Simulation summary

Q: What does r2SCAN+D3(BJ) give for Se (C2221) (-3% uniaxial strain along [010], other dimensions held) (remark: doubtful: it relaxed to a cell whose proportions differ from the given one's by over 8%)?
A: The calculated band gap is 1.37 eV.
Measurements on unstrained Se (P3121) find a band gap of 1.79 eV.

Q: What does PBEsol give for ordered BaMgAl$_{0.25}$Ga$_{0.75}$ (No. 107) (-0.75% [110] uniaxial strain)?
A: The energy relative to the unstrained cell is 0.107 meV/atom and the uniaxial stress, positive in tension is -0.164 GPa.

Q: What does HSE06+D3 give for C$_{10}$H$_{9}$N$_{3}$ (No. 2) (at 2 GPa) (remark: doubtful)?
A: The mean electron mass is 5.76 electron masses.

Task: estimate the r2SCAN result for Ni$_{4}$Ag (No. 87).
Answer: net moment 0.54 μB per atom

Task: estimate the rev-vdW-DF2 result for AsTe$_{2}$ (No. 12) (under uniaxial strain of -3% in the [100] direction, other dimensions fixed) (remark: doubtful).
Answer: calculated band gap 0.00 eV

Task: estimate the BEEF-vdW result for MgSnS$_{3}$ (No. 148).
Answer: calculated smallest direct gap 1.689 eV

Task: estimate the PBEsol result for KNbS$_{3}$ (No. 38).
Answer: volume 22.9 Å³ per atom

Q: What does revTPSS give for PbNi$_{2}$Cl$_{6}$ (No. 162)?
A: The calculated band gap is 1.20 eV.

Task: estimate the MACE-MPA-0 (machine-learned potential) result for BaCr$_{2}$O$_{5}$ (No. 59) (+3% [001] uniaxial strain) (remark: doubtful: this method may have relaxed the cell to another structure than the given one).
Answer: volume 15.2 Å³ per atom

Task: estimate the PET-MAD-S 1.6+D3(BJ) (machine-learned potential) result for ZrTe$_{5}$ (No. 63) (-1.5% [001] uniaxial strain).
Answer: energy relative to the unstrained cell 1.190 meV/atom and uniaxial stress, positive in tension -0.780 GPa

Q: What does MACE-MPA-0 (machine-learned potential) give for Au3AlSbBi (P21/m)?
A: The energy of formation is -0.13 eV per atom.

Task: estimate the MACE-MPA-0 (machine-learned potential) result for Cs$_{2}$LuInI$_{6}$ (No. 123).
Answer: shear modulus (Hill average) 6.74 GPa, Young's modulus (Hill average) 16.39 GPa, elastic constant C11 29.41 GPa, elastic constant C12 -1.15 GPa, elastic constant C13 1.24 GPa and elastic constant C33 25.12 GPa

Q: What does HSE06+D3(BJ) give for C$_{6}$H$_{14}$N$_{2}$Te$_{10}$ (No. 2)?
A: The bulk modulus is 16 GPa.

Task: estimate the PBEsol result for ordered W$_{0.4}$Mo$_{0.6}$N (No. 187).
Answer: volume 10.0 Å³ per atom

Task: estimate the r2SCAN+rVV10 result for tetragonal PbO (under +6.75% shear between [100] and [001]) (remark: doubtful).
Answer: hole mass (harmonic mean over directions) 2.590 m_e

Task: estimate the HSEsol result for BaPt$_{3}$Cu$_{2}$ (No. 191).
Answer: calculated band gap 0.00 eV

Task: estimate the LDA result for C$_{4}$Br$_{4}$S$_{3}$ (No. 2) ((010) in-plane biaxial strain of -1.5%) (remark: doubtful).
Answer: mean electron mass 1.63 electron masses

Task: estimate the HSE06 result for ordered BaMg$_{2}$Zn$_{0.5}$Cd$_{0.5}$Au (No. 99) (remark: doubtful).
Answer: density of states within about 0.4 eV of the Fermi level 0.509 states/eV per atom

Task: estimate the PBEsol result for CoNi$_{3}$Ge$_{2}$Si$_{2}$ (No. 6).
Answer: density of states within about 0.2 eV of the Fermi level 0.303 states/eV per atom

Task: estimate the HSE06 result for Na$_{2}$InBiCl$_{6}$ (No. 146).
Answer: volume 30.0 Å³ per atom

Task: estimate the DD-r2SCANH result for Zr$_{3}$Si$_{2}$GeN$_{8}$ (No. 8) (at 10 GPa).
Answer: calculated smallest direct gap 1.674 eV

Q: What does rVV10 give for C4H9PO4Te (Pc) (remark: doubtful)?
A: The mean electron mass is 2.18 electron masses.

Q: What does PET-MAD-S 1.6+D3(BJ) (machine-learned potential) give for C$_{7}$H$_{5}$FO$_{2}$ (No. 4)?
A: The volume is 9.6 Å³ per atom.

Q: What does rev-vdW-DF2 give for Ti$_{3}$Se$_{4}$Te$_{2}$ (No. 12)?
A: The volume is 23.3 Å³ per atom.

Q: What does r2SCAN give for MnPdO$_{4}$ (No. 14)?
A: The volume is 9.8 Å³ per atom.

Q: What does rev-vdW-DF2 give for C$_{4}$H$_{8}$N$_{3}$O$_{4}$As (No. 1) (at 0.5 GPa) (remark: doubtful)?
A: The hole mass (harmonic mean over directions) is 4.608 m_e.

Q: What does mBEEF give for ordered Hf$_{0.5}$Zr$_{0.5}$V$_{3}$Ge$_{2}$ (No. 38) ((001) in-plane biaxial strain of -2.4%) (remark: doubtful: the average over energy may be far from the value at the Fermi level itself, and can even change the other way)?
A: The density of states within about 0.4 eV of the Fermi level is 0.471 states/eV per atom.

Q: What does PBEsol give for Pb3CdSe4 (I4/mmm) (I4/mmm order)?
A: The volume is 27.0 Å³ per atom.

Task: estimate the r2SCAN+SOC result for La$_{4}$Al$_{3}$ (No. 148).
Answer: density of states within about 0.4 eV of the Fermi level 0.915 states/eV per atom

Task: estimate the PBEsol result for AuCuNiSn (No. 40).
Answer: density of states within about 0.2 eV of the Fermi level 0.457 states/eV per atom

Task: estimate the HSE06 result for AcCuF6 (R-3m) (remark: not the ground state).
Answer: largest spin moment on one atom 1.223 μB

Q: What does PBEsol give for Co$_{7}$Pt (No. 42) (fixed Ru$_{7}$Pt cell)?
A: The mean distance to the nearest neighbour is 2.630 Å and the mean distance from the Co site to its 12 nearest neighbours is 2.672 Å.